DFT results

## polar Pca2_1 Hf0.5Zr0.5O2(111) slab between the (0001) faces of two ruthenium electrodes shorted together, 6 cation planes thick, ordered alloy, hcp Ru strained to fit the film, abrupt single-domain model, polarization counted from cubic fluorite, with In in place of all the outermost cations and 1/2 O removed for each outermost cation at its top interface, polarized toward the top interface
HSE06 band edges on the r2SCAN+rVV10 line-up results
remark: this method missed its lab check
electron barrier (interface that the polarization points away from): 2.30 eV
electron barrier (interface that the polarization points toward): 3.33 eV
hole barrier (interface that the polarization points away from): 3.42 eV
hole barrier (interface that the polarization points toward): 2.40 eV

## shorted metal/Al0.86B0.14N/metal structure ((0001)-oriented wurtzite film, Ti(0001) electrodes), 8 cation planes thick, ordered alloy with zigzag chains of the rarer cation, hcp Ti strained to fit the film, single domain
RPBE on r2SCAN+rVV10 geometries results
remark: the same calculation in HSE06 missed its lab check; an electrode reconstructed; an interface reacted
electron barrier (interface that the polarization points away from): 1.33 eV
electron barrier (interface that the polarization points toward): 1.34 eV
hole barrier (interface that the polarization points away from): 2.82 eV
hole barrier (interface that the polarization points toward): 2.82 eV

## monoclinic-phase (P21/c) HfO2 (001) capacitor with shorted Ta-terminated TaN(111) top and bottom electrodes, 8 cation planes thick, clamped to the polar phase's lattice, twofold axis a along the polar phase's long axis, rock-salt TaN strained to fit the film, abrupt single-domain model
RPBE on r2SCAN+rVV10 geometries results
remark: the same calculation in HSE06 missed its lab check
electron barrier (mean of both interfaces): 0.60 eV
hole barrier (mean of both interfaces): 3.62 eV

## a shorted capacitor of wurtzite GaN (0001) between RuO2-ended SrRuO3(001) electrodes, 8 cation planes thick, cubic perovskite SrRuO3 strained to fit the film, single domain
spin-polarized r2SCAN+rVV10 on geometries relaxed without spin results
remark: the same calculation in HSE06 missed its lab check; an electrode reconstructed; an interface reacted; in GaN, electron barriers came out too high and hole barriers too low
electron barrier (interface that the polarization points away from): 1.58 eV
electron barrier (interface that the polarization points toward): 0.33 eV
hole barrier (interface that the polarization points away from): 0.75 eV
hole barrier (interface that the polarization points toward): 2.00 eV

## a shorted capacitor of tetragonal (P4mm) KNbO3 (001) between Ru-ended RuAl(001) electrodes, 16 cation planes thick, ending in NbO2 below and KO above, CsCl-type RuAl strained to fit the film, abrupt single-domain model, polarized away from the top interface
r2SCAN+rVV10 results
remark: the same calculation in HSE06 missed its lab check; the electrode is strained by up to 5.8%; sensitive to the k-mesh; carriers spilled into the film in r2SCAN+rVV10, so barriers and fields reflect a pinned band edge, not the interface
electron barrier (interface that the polarization points away from): 0.13 eV
electron barrier (interface that the polarization points toward): -0.38 eV
hole barrier (interface that the polarization points away from): 1.85 eV
hole barrier (interface that the polarization points toward): 2.36 eV

## ferroelectric t-PbZr0.5Ti0.5O3(001) (P4mm) between (001)-oriented gold plates with no voltage across them, 16 cation planes thick, ending in (Zr,Ti)O2 below and PbO above, ordered alloy, fcc Au strained to fit the film, abrupt single-domain model, polarized away from the top interface
PBEsol on r2SCAN+rVV10 geometries results
remark: the same calculation in HSE06 missed its lab check; sensitive to the k-mesh
electron barrier (interface that the polarization points away from): 2.07 eV
electron barrier (interface that the polarization points toward): 0.55 eV
hole barrier (interface that the polarization points away from): 0.34 eV
hole barrier (interface that the polarization points toward): 1.87 eV

## shorted FeCAP made of (001)-oriented Pca21 ZrO2 and (111)-oriented, nitrogen-terminated TiN electrodes, 8 cation planes thick, rock-salt TiN strained to fit the film, abrupt single-domain model, polarization counted from cubic fluorite
PBEsol with a finer k-mesh on r2SCAN+rVV10 geometries results
remark: the same calculation in HSE06 missed its lab check; an electrode reconstructed
electron barrier (interface that the polarization points away from): 2.08 eV
electron barrier (interface that the polarization points toward): 3.60 eV
hole barrier (interface that the polarization points away from): 1.81 eV
hole barrier (interface that the polarization points toward): 0.28 eV

## polar Pca2_1 Hf0.5Zr0.5O2(001) slab between the (110) faces of two tungsten electrodes shorted together, 8 cation planes thick, ordered alloy, bcc W strained to fit the film, abrupt single-domain model, polarization counted from cubic fluorite, with Ta in place of the metal of the electrode's first plane at its top interface, polarized away from the top interface
HSE06 band edges on the r2SCAN+rVV10 line-up results
remark: this method missed its lab check
electron barrier (interface that the polarization points away from): 1.79 eV
electron barrier (interface that the polarization points toward): 2.46 eV
hole barrier (interface that the polarization points away from): 3.99 eV
hole barrier (interface that the polarization points toward): 3.33 eV

## shorted capacitor of tetragonal (P42/nmc) HfO2 (100) between RuAl(110) electrodes, 8 cation planes thick, clamped to the polar phase's lattice, pseudocubic indices, fourfold axis in the plane along the polar phase's long axis, CsCl-type RuAl strained to fit the film, abrupt single-domain model
LDA on r2SCAN+rVV10 geometries results
remark: the same calculation in HSE06 missed its lab check; the film's middle turned polar
electron barrier (mean of both interfaces): 1.16 eV
hole barrier (mean of both interfaces): 3.10 eV

## shorted FeCAP made of (001)-oriented Pca21 Hf0.5Zr0.5O2 and (111)-oriented, titanium-terminated TiN electrodes, 8 cation planes thick, ordered alloy, rock-salt TiN strained to fit the film, abrupt single-domain model, polarization counted from cubic fluorite, with 1/2 O removed for each outermost cation at its top interface, polarized away from the top interface
LDA on r2SCAN+rVV10 geometries results
remark: the same calculation in HSE06 missed its lab check; the film became distorted at an interface
electron barrier (interface that the polarization points toward): 0.31 eV

## polar Pca2_1 ZrO2(111) slab between the (0001) faces of two ruthenium electrodes shorted together, 6 cation planes thick, hcp Ru strained to fit the film, abrupt single-domain model, polarization counted from cubic fluorite, with 1 O added for each outermost cation at its top interface, polarized away from the top interface
PBEsol with a finer k-mesh on r2SCAN+rVV10 geometries results
remark: the same calculation in HSE06 missed its lab check
electron barrier (interface that the polarization points away from): 2.09 eV
electron barrier (interface that the polarization points toward): 1.66 eV
hole barrier (interface that the polarization points away from): 1.73 eV
hole barrier (interface that the polarization points toward): 2.16 eV

## Mo(110)/w-Al0.67Sc0.33N(0001)/Mo(110) capacitor in short circuit, 8 cation planes thick, ordered alloy with zigzag chains of the rarer cation, bcc Mo strained to fit the film, single domain, with Mg in place of all the outermost cations at its top interface, polarized away from the top interface
r2SCAN+rVV10 results
remark: the same calculation in HSE06 missed its lab check
electron barrier (interface that the polarization points away from): 1.67 eV
electron barrier (interface that the polarization points toward): 1.32 eV
hole barrier (interface that the polarization points away from): 1.52 eV
hole barrier (interface that the polarization points toward): 1.88 eV